HSE06 on r²SCAN geometries predicts that a Zn atom (bonded to 4 O; 3.12 Å from the defect) at interstitial H (charge +1; as a hydroxyl; nearest metals Ga at 2.4 Å, Ga at 2.6 Å, Zn at 2.6 Å, Zn at 2.9 Å and Ga at 3.0 Å) in low-density amorphous structure of InGaZnO₄ at 5.53 grams per cubic centimetre (remark: such values missed their lab check; a learned potential made the glass) has a quadrupole coupling C_Q of ⁶⁷Zn of 35.3 MHz.
HSE06 on r²SCAN geometries gives a Zn atom (bonded to 4 O at 1.90 to 2.07 Å) in a-In–Ga–Zn–O with cation ratio In:Ga:Zn = 1:3:2 (quenched structure 2, no defects) (remark: such values missed their lab check; a learned potential made the glass) a quadrupole coupling C_Q of ⁶⁷Zn of -22.6 MHz.
HSE06 on r²SCAN geometries gives a Zn atom (bonded to 4 O; 2.79 Å from the defect) at interstitial H (charge +1; as a hydroxyl; nearest metals Zn at 2.3 Å, Zn at 2.4 Å, Zn at 2.5 Å, Zn at 2.6 Å and In at 2.7 Å) in a-In–Ga–Zn–O with cation ratio In:Ga:Zn = 1:1:4 (remark: such values missed their lab check; a learned potential made the glass; the sign means little, as η is near 1) a quadrupole coupling C_Q of ⁶⁷Zn of -9.3 MHz.
HSE06 on r²SCAN geometries gives a Zn atom (bonded to 4 O; 2.50 Å from the defect) at an O vacancy holding two H (charge 0; as two H on metals; the missing O was bonded to 3 In and 1 Ga; nearest metals Ga at 1.8 Å, In at 2.3 Å, In at 2.7 Å, In at 2.7 Å and In at 3.4 Å) in a-In–Ga–Zn–O with cation ratio In:Ga:Zn = 3:1:1 (remark: such values missed their lab check; a learned potential made the glass) a quadrupole coupling C_Q of ⁶⁷Zn of -28.4 MHz.